PBEsol (partly with r²SCAN force constants) + T-matrix and Boltzmann transport run on β-gallia, platinum atom occupying a gallium lattice site, octahedral Ga site, charge +1, no free-carrier scattering, 1e20 defects/cm³ (remark: the same calculation in r2SCAN missed its lab check on dopants that give free carriers; the defect's scattering is probably a little low) finished: average phonon-defect relaxation rate 1/τ at 1.5 THz, force-constant change only = 0.78 ns⁻¹, average phonon-defect relaxation rate 1/τ at 2 THz, force-constant change only = 3.3 ns⁻¹, average phonon-defect relaxation rate 1/τ at 3 THz, force-constant change only = 14 ns⁻¹, average phonon-defect relaxation rate 1/τ at 4 THz, force-constant change only = 34 ns⁻¹, average phonon-defect relaxation rate 1/τ at 6 THz, force-constant change only = 55 ns⁻¹
HSE06 (partly with r²SCAN force constants) + T-matrix and Boltzmann transport run on alpha-germanium, interstitial nickel atom, neutral, 1e20 defects/cm³ (remark: the same calculation in r2SCAN missed its lab check; rough, as an atom is too loosely held to be harmonic) finished: average phonon-defect relaxation rate 1/τ at 0.5 THz, force-constant change only = 0.0064 ns⁻¹, average phonon-defect relaxation rate 1/τ at 1 THz, force-constant change only = 0.12 ns⁻¹, average phonon-defect relaxation rate 1/τ at 1.5 THz, force-constant change only = 1.1 ns⁻¹, average phonon-defect relaxation rate 1/τ at 2 THz, force-constant change only = 24 ns⁻¹, average phonon-defect relaxation rate 1/τ at 3 THz, force-constant change only = 44 ns⁻¹, average phonon-defect relaxation rate 1/τ at 4 THz, force-constant change only = 12 ns⁻¹
HSE06 (partly with r²SCAN force constants) + T-matrix and Boltzmann transport run on 4H-silicon carbide [P6_3mc, hexagonal], sulfur atom occupying a carbon lattice site, 4H polytype, hexagonal (h) C site, charge +2, no free-carrier scattering, 1e20 defects/cm³ (remark: the same calculation in r2SCAN missed its lab check on dopants that give free carriers; the defect's scattering is probably a little low) finished: average phonon-defect relaxation rate 1/τ at 2 THz, force-constant change only = 0.034 ns⁻¹, average phonon-defect relaxation rate 1/τ at 3 THz, force-constant change only = 0.19 ns⁻¹, average phonon-defect relaxation rate 1/τ at 4 THz, force-constant change only = 0.68 ns⁻¹, average phonon-defect relaxation rate 1/τ at 6 THz, force-constant change only = 5.7 ns⁻¹, average phonon-defect relaxation rate 1/τ at 8 THz, force-constant change only = 67 ns⁻¹, average phonon-defect relaxation rate 1/τ at 12 THz, force-constant change only = 51 ns⁻¹
HSE06 (partly with r²SCAN force constants) + T-matrix and Boltzmann transport run on cubic diamond (carbon), interstitial manganese atom, charge +1, no free-carrier scattering, 1e20 defects/cm³ (remark: the same calculation in r2SCAN missed its lab check on dopants that give free carriers; from a small supercell, whose images affect the defect strongly) finished: average phonon-defect relaxation rate 1/τ at 4 THz, force-constant change only = 12 ns⁻¹, average phonon-defect relaxation rate 1/τ at 6 THz, force-constant change only = 190 ns⁻¹, average phonon-defect relaxation rate 1/τ at 8 THz, force-constant change only = 660 ns⁻¹, average phonon-defect relaxation rate 1/τ at 12 THz, force-constant change only = 270 ns⁻¹, average phonon-defect relaxation rate 1/τ at 16 THz, force-constant change only = 220 ns⁻¹, average phonon-defect relaxation rate 1/τ at 24 THz, force-constant change only = 190 ns⁻¹
r²SCAN + T-matrix and Boltzmann transport run on zinc-blende AlP [F-43m], Y on Al's site, neutral, 1e20 defects/cm³ (remark: this method missed its lab check) finished: average phonon-defect relaxation rate 1/τ at 1 THz, force-constant change only = 0.39 ns⁻¹, average phonon-defect relaxation rate 1/τ at 1.5 THz, force-constant change only = 2.6 ns⁻¹, average phonon-defect relaxation rate 1/τ at 2 THz, force-constant change only = 16 ns⁻¹, average phonon-defect relaxation rate 1/τ at 3 THz, force-constant change only = 230 ns⁻¹, average phonon-defect relaxation rate 1/τ at 4 THz, force-constant change only = 110 ns⁻¹, average phonon-defect relaxation rate 1/τ at 6 THz, force-constant change only = 50 ns⁻¹
PBEsol (partly with r²SCAN force constants) + T-matrix and Boltzmann transport run on rutile stannic oxide, lithium atom occupying a tin lattice site, charge -3, no free-carrier scattering, 1e20 defects/cm³ (remark: the same calculation in r2SCAN missed its lab check on dopants that give free carriers; the defect's scattering is probably a little low) finished: average phonon-defect relaxation rate 1/τ at 1.5 THz, force-constant change only = 8.0 ns⁻¹, average phonon-defect relaxation rate 1/τ at 2 THz, force-constant change only = 110 ns⁻¹, average phonon-defect relaxation rate 1/τ at 3 THz, force-constant change only = 91 ns⁻¹, average phonon-defect relaxation rate 1/τ at 4 THz, force-constant change only = 110 ns⁻¹, average phonon-defect relaxation rate 1/τ at 6 THz, force-constant change only = 150 ns⁻¹, average phonon-defect relaxation rate 1/τ at 8 THz, force-constant change only = 110 ns⁻¹
HSE06 (partly with r²SCAN force constants) + T-matrix and Boltzmann transport run on zinc-blende boron phosphide, carbon atom occupying a boron lattice site, charge +1, no free-carrier scattering, 1e20 defects/cm³ (remark: the same calculation in r2SCAN missed its lab check on dopants that give free carriers) finished: average phonon-defect relaxation rate 1/τ at 1.5 THz, force-constant change only = 0.0011 ns⁻¹, average phonon-defect relaxation rate 1/τ at 2 THz, force-constant change only = 0.0037 ns⁻¹, average phonon-defect relaxation rate 1/τ at 3 THz, force-constant change only = 0.022 ns⁻¹, average phonon-defect relaxation rate 1/τ at 4 THz, force-constant change only = 0.082 ns⁻¹, average phonon-defect relaxation rate 1/τ at 6 THz, force-constant change only = 0.73 ns⁻¹, average phonon-defect relaxation rate 1/τ at 8 THz, force-constant change only = 4.6 ns⁻¹
PBEsol (partly with r²SCAN force constants) + T-matrix and Boltzmann transport run on diamond cubic Si [Fd-3m], S on Si's site, charge +2, no free-carrier scattering, 1e20 defects/cm³ (remark: the same calculation in r2SCAN missed its lab check on dopants that give free carriers; from a small supercell, whose images affect the defect strongly) finished: average phonon-defect relaxation rate 1/τ at 1 THz, force-constant change only = 0.033 ns⁻¹, average phonon-defect relaxation rate 1/τ at 1.5 THz, force-constant change only = 0.18 ns⁻¹, average phonon-defect relaxation rate 1/τ at 2 THz, force-constant change only = 0.63 ns⁻¹, average phonon-defect relaxation rate 1/τ at 3 THz, force-constant change only = 9.2 ns⁻¹, average phonon-defect relaxation rate 1/τ at 4 THz, force-constant change only = 50 ns⁻¹, average phonon-defect relaxation rate 1/τ at 6 THz, force-constant change only = 25 ns⁻¹
HSE06 (partly with r²SCAN force constants) + T-matrix and Boltzmann transport run on wurtzite gallium(III) nitride, nickel atom occupying a gallium lattice site, neutral, 3 unpaired electrons, 1e20 defects/cm³ (remark: the same calculation in r2SCAN missed its lab check; leaves out scattering by the defect's spin or reorientation) finished: average phonon-defect relaxation rate 1/τ at 1 THz, force-constant change only = 0.0037 ns⁻¹, average phonon-defect relaxation rate 1/τ at 1.5 THz, force-constant change only = 0.020 ns⁻¹, average phonon-defect relaxation rate 1/τ at 2 THz, force-constant change only = 0.065 ns⁻¹, average phonon-defect relaxation rate 1/τ at 3 THz, force-constant change only = 0.35 ns⁻¹, average phonon-defect relaxation rate 1/τ at 4 THz, force-constant change only = 1.5 ns⁻¹, average phonon-defect relaxation rate 1/τ at 6 THz, force-constant change only = 6.3 ns⁻¹
HSE06 (partly with r²SCAN force constants) + T-matrix and Boltzmann transport run on boron nitride (BN) [F-43m, cubic], phosphorus atom occupying a boron lattice site, charge +1, 1 unpaired electron, no free-carrier scattering, 1e20 defects/cm³ (remark: the same calculation in r2SCAN missed its lab check on dopants that give free carriers; the defect's scattering is probably a little low; leaves out scattering by the defect's spin or reorientation) finished: average phonon-defect relaxation rate 1/τ at 3 THz, force-constant change only = 0.043 ns⁻¹, average phonon-defect relaxation rate 1/τ at 4 THz, force-constant change only = 0.14 ns⁻¹, average phonon-defect relaxation rate 1/τ at 6 THz, force-constant change only = 0.78 ns⁻¹, average phonon-defect relaxation rate 1/τ at 8 THz, force-constant change only = 2.8 ns⁻¹, average phonon-defect relaxation rate 1/τ at 12 THz, force-constant change only = 23 ns⁻¹, average phonon-defect relaxation rate 1/τ at 16 THz, force-constant change only = 74 ns⁻¹
r²SCAN + T-matrix and Boltzmann transport run on ZB gallium(III) arsenide, beryllium atom occupying a gallium lattice site, charge -1, no free-carrier scattering, 1e20 defects/cm³ (remark: this method missed its lab check on dopants that give free carriers; the defect's scattering is probably a little low) finished: average phonon-defect relaxation rate 1/τ at 0.5 THz, force-constant change only = 0.0017 ns⁻¹, average phonon-defect relaxation rate 1/τ at 1 THz, force-constant change only = 0.038 ns⁻¹, average phonon-defect relaxation rate 1/τ at 1.5 THz, force-constant change only = 0.29 ns⁻¹, average phonon-defect relaxation rate 1/τ at 2 THz, force-constant change only = 2.6 ns⁻¹, average phonon-defect relaxation rate 1/τ at 3 THz, force-constant change only = 11 ns⁻¹, average phonon-defect relaxation rate 1/τ at 4 THz, force-constant change only = 3.6 ns⁻¹
HSE06 (partly with r²SCAN force constants) + T-matrix and Boltzmann transport run on wurtzite aluminum nitride, zinc atom occupying an aluminum lattice site, charge -1, no free-carrier scattering, 1e20 defects/cm³ (remark: the same calculation in r2SCAN missed its lab check on dopants that give free carriers; the defect's scattering is probably a little low) finished: average phonon-defect relaxation rate 1/τ at 2 THz, force-constant change only = 0.072 ns⁻¹, average phonon-defect relaxation rate 1/τ at 3 THz, force-constant change only = 0.39 ns⁻¹, average phonon-defect relaxation rate 1/τ at 4 THz, force-constant change only = 1.4 ns⁻¹, average phonon-defect relaxation rate 1/τ at 6 THz, force-constant change only = 21 ns⁻¹, average phonon-defect relaxation rate 1/τ at 8 THz, force-constant change only = 65 ns⁻¹, average phonon-defect relaxation rate 1/τ at 12 THz, force-constant change only = 59 ns⁻¹